Calculated properties

DFT (LDA) predicts that perovskite BaTiO₃:(Bi,K) with 1 Bi and 1 K on the Ba sublattice, 8 formula units (lowest arrangement found, stress-free, space group P4mm, pseudocubic axes a ≤ b ≤ c) (remark: not checked against measurements; functionals give different space groups; the cell is polar, so this may be a frozen ferroelectric's response; includes local shifts around the defects) has an ionic dipole moment per unit volume from formal charges of 28.8 μC/cm². DFT (LDA) predicts that anatase TiO₂ co-doped with 1 Nd and 1 Ta on Ti sites per 16 formula units (lowest arrangement found, stress-free, space group Pm, the ideal anatase cell's axes a ≤ b) (remark: not checked against measurements; functionals disagree on whether it's polar; the cell is polar, so this may be a frozen ferroelectric's response; includes local shifts around the defects) has an ionic dipole moment per unit volume from formal charges of 6.2 μC/cm². DFT (LDA) predicts that the anatase polymorph of TiO₂ with substitution of 1 Ti by Sc and 1 O by Cl in every 16 formula units (lowest arrangement found, stress-free, space group Pm, the ideal anatase cell's axes a ≤ b) (remark: not checked against measurements; the cell is polar, so this may be a frozen ferroelectric's response; includes local shifts around the defects) has an ionic dipole moment per unit volume from formal charges of 5.1 μC/cm². DFT (PBEsol) predicts that anatase TiO₂ co-doped with 1 La and 1 V on Ti sites per 16 formula units (lowest arrangement found, stress-free, space group P1, the ideal anatase cell's axes a ≤ b) (remark: not checked against measurements; the cell is polar, so this may be a frozen ferroelectric's response; includes local shifts around the defects) has an ionic dipole moment per unit volume from formal charges of 7.5 μC/cm². DFT (LDA) gives perovskite BaTiO₃ with 1 Ga_Ti and 1 Ta_Ti substitutions in 8 formula units (lowest arrangement found, stress-free, space group Cm, pseudocubic axes a ≤ b ≤ c) (remark: not checked against measurements; the cell is polar, so this may be a frozen ferroelectric's response; includes local shifts around the defects) an ionic dipole moment per unit volume from formal charges of 11.6 μC/cm². DFT (PBEsol) gives the Ruddlesden-Popper phase Sr₅Ti₄O₁₃ with 2 La-for-Sr and 2 Na-for-Sr substitutions per 2 formula units (lowest arrangement found, stress-free, space group Cc, the ideal Ruddlesden-Popper cell's axes a ≤ b) (remark: not checked against measurements; the cell is polar, so this may be a frozen ferroelectric's response; its symmetry isn't settled; includes local shifts around the defects) an ionic dipole moment per unit volume from formal charges of 1.9 μC/cm². DFT (PBEsol) gives perovskite SrZrO3 with 1 Sc for Zr and 1 interstitial H in 8 formula units (lowest arrangement found, stress-free, space group P1, pseudocubic axes a ≤ b ≤ c) (remark: not checked against measurements; the cell is polar, so this may be a frozen ferroelectric's response; includes local shifts around the defects) an ionic dipole moment per unit volume from formal charges of 2.1 μC/cm².